formula, space group, case, theory, remark, result
ordered Mg₀.₅Zn₀.₅SiO₃, I222, -, HSE06 hybrid DFT, -, theoretical band gap 5.87 eV
zirconium monotelluride, P4/nmm, biaxially strained by +2.4% in the (001) plane, rVV10, without LO-TO splitting, highest zone-center phonon 184 cm-1
Sc₂CdGa₃, P3m1, -, PET-OMat-S (machine-learned potential), -, shear modulus (Hill average) 44.34 GPa; Young's modulus (Hill average) 111.0 GPa; elastic constant C11 132.4 GPa; elastic constant C12 62.30 GPa; elastic constant C13 41.36 GPa; elastic constant C33 118.8 GPa
La₆MoO₁₂, R3̄, at 6 GPa, HSE06 hybrid DFT, -, theoretical smallest direct gap 3.713 eV
ordered Mg₀.₅Cd₀.₂₅Zn₀.₂₅O, P4mm, biaxially strained by -1.5% in the (001) plane, BLYP, doubtful: it relaxed to a cell whose proportions differ from the given one's by over 8%, theoretical band gap 0.42 eV
Sc2NS, R3m, -, DFT (PBEsol), -, resistivity at 300 K 27.4 μΩ cm
La₂Ni₃Ge, R3̄m, -, HSE06 hybrid DFT, doubtful: it relaxed to a cell whose proportions differ from the given one's by over 8%; without LO-TO splitting, highest zone-center phonon 199 cm-1
AgCuZnPbTe₄, I4̄, -, r2SCAN meta-GGA, -, formation energy -0.23 eV/atom
thortveitite-type dicobalt diphosphate, -, -, DFT (PBEsol), -, largest spin moment on one atom 2.566 μB
HfZrMo4, F-43m, -, MACE-MPA-0 (machine-learned potential), -, formation energy -0.15 eV/atom
KNaLiVTe₄, I4̄, -, r²SCAN+D3(BJ), -, electron effective mass 0.87 m_e
Ag2GeS2Te, Cmc21, +1.5% shear strain between [010] and [001], PBEsol+D3(BJ), -, energy relative to the unstrained cell 0.225 meV/atom; shear stress 0.200 GPa